compound  space group  system  theory  remark  result
FeN4  P-1  (110) surface, 5.3 Å film  HSE  -  largest atomic spin magnetic moment 3.138 μ_B
orthorhombic TiVO₄(100)  Pmma  t_film = 7.6 Å  HISS  doubtful: this k-mesh is coarse for a metal  vacuum work function 6.13 eV
thortveitite-type Sc2Ge2O7  C2/m  (110) surface, 5.1 Å film  HSE  -  EA 2.71 eV
tetragonal SrRuO₃  I4/mcm  palladium substitutional on ruthenium, 1-in-8 replacement  GGA-PBEsol  -  electronic DOS in a window of about ±0.4 eV centered on the Fermi energy 0.569 states/eV per atom; spin polarization near EF -7.68 %; net μ_spin per cell 11.41 μ_B; largest atomic spin magnetic moment 1.055 μ_B
orthorhombic Y₂CuTe  Cmcm  -  r2SCAN+SOC  -  electronic DOS in a window of about ±0.2 eV centered on the Fermi energy 0.553 states/eV per atom
La3Ag2NiGa2Sn  Amm2  -  SevenNet-l3i5 (machine-learned potential)  -  polycrystalline transverse sound velocity 1.409 km/s; θD^el 164.0 K
La2FeGe4  Amm2  -  r²SCAN  -  electronic DOS in a window of about ±0.4 eV centered on the Fermi energy 0.447 states/eV per atom; spin polarization near EF -23.81 %; largest atomic spin magnetic moment 2.448 μ_B
orthorhombic YbPtGe  Pnma  -  r²SCAN  -  V/N 19.1 Å3/atom
tetragonal La₇Bi₃N₂  I4/mmm  -  N12  -  electronic DOS in a window of about ±0.4 eV centered on the Fermi energy 1.068 states/eV per atom
tetragonal Ti₄PtZn  P4/mmm  -  SevenNet-l3i5 (machine-learned potential)  -  V/N 16.3 Å3/atom
Ni2SnSb  -  (010) film, about 10 Å thick (on the ordered crystal's own axes)  HISS  -  vacuum work function 4.67 eV
Mg2TaN3  Cmc21  (100) surface, 15.2 Å film  HSE  -  EA 1.58 eV
orthorhombic Th₂Al₂C₃  Pnnm  lanthanum substitutional on thorium, 1-in-8 replacement  r²SCAN  -  cell parameter a 5.433 Å; length of lattice vector b 11.65 Å; cell parameter along the c axis 3.520 Å; mean distance between the dopant and its 6 nearest neighbours 2.738 Å; lattice volume change on a per-atom basis 0.737 %
triclinic PtCu₂Ni₄  P1̄  -  r²SCAN  -  electronic DOS in a window of about ±0.4 eV centered on the Fermi energy 0.973 states/eV per atom; spin polarization near EF -64.81 %; largest atomic spin magnetic moment 0.702 μ_B; PtNi₆–PtCu₆ mixing energy (R3̄ endmembers as reference) 43.05 meV/atom
RbSnCl3  Amm2  (010) surface, 7.6 Å film  HISS  doubtful: the cells may differ in a second way, such as a distortion that only some of them made, so their differences needn't come from the stated change  E_vac − E_VBM 6.40 eV
rhombohedral ordered Hg₀.₅Zn₀.₅O  R3̄m  -  SevenNet-0+D3(BJ) (machine-learned potential)  -  V/N 13.8 Å3/atom